Simulation summary

With DFT (r2SCAN), we obtain for monoclinic SrCa$_{2}$N$_{2}$ (C2/m) an atomic volume of 20.1 Å³ per atom.

Calculations on a (10$\bar{1}$7) slab of rhombohedral RbKSn$_{2}$O$_{3}$ (R$\bar{3}$m) with DFT (r2SCAN) yield a γ$_{surf}$ of 0.44 J/m^2.

Calculations on orthorhombic KLi$_{2}$P (Pmmn) with DFT (r2SCAN) yield an atomic volume of 21.7 Å³ per atom.

Calculations on rhombohedral Sn$_{5}$As$_{6}$ (R3m) with DFT (r2SCAN) yield a density of 6.26 g/cm^3, an E$_{hull}$ (compound itself excluded from the hull) of 66 meV atom⁻¹, a cohesive energy of 3.05 eV atom⁻¹ and a Fermi-level density of states of 0.18 per eV per atom.

With r²SCAN, at 0 K, by one route, we obtain for rhombohedral ordered Sr$_{0.25}$Ca$_{0.75}$HfO$_{3}$ (R3c) a spontaneous polarization of 35.6 μC/cm².

With DFT (r2SCAN), we obtain for the (1-20) surface of GdHg16Be3PSe19 (P1) a γ$_{surf}$ of 0.26 J/m^2.

Calculations on tetragonal MgCr$_{2}$Pt$_{9}$ (P4/mmm) with DFT (r2SCAN) yield an atomic volume of 14.9 Å³ per atom.

Calculations on cubic Zr$_{6}$TaAlC$_{8}$ (Fm$\bar{3}$m) with DFT (r2SCAN) yield an elastic shear modulus of 167 GPa and a Young's modulus of 404 GPa.

Calculations on tetragonal SnPBr (I4$_{1}$/a) with r²SCAN+rVV10 yield an atomic volume of 29.6 Å³ per atom.

With hybrid DFT (HSE06), we obtain for rhombohedral TlBa$_{2}$IrNb$_{2}$O$_{9}$ (R$\bar{3}$m) a calculated electronic band gap of 2.37 eV.

With DFT (r2SCAN), we obtain for orthorhombic ZrFeCo (Imma) a site magnetic moment (max.) of 2.56 μB, a magnetisation μ$_{0M}$ of 0.75 T, a Fermi-level spin polarization magnitude of 14 % and a magnetic energy difference ΔE = E$_{other}$ − E$_{FM}$ (lowest-energy other order) of 35 meV per magnetic atom.

With the study of doping limits (r²SCAN, against HSE06's band edges), we obtain for orthorhombic ordered In$_{1.5}$Ga$_{0.5}$O$_{3}$ (Pnma) an E$_{CBM}$ − E$_{pin}$ for n-type doping of -2.05 eV.